Formula & System & Theory & Remark & Shortest bond from adsorbate N to surface W [Å] \\
\hline
SiH(NMe2)3 adsorbed on bare W(110) & intact molecule, surface coverage 0.88 nm^-2 & rev-vdW-DF2 & at best metastable, as a reacted form is lower in r2SCAN+rVV10 & 2.28 \\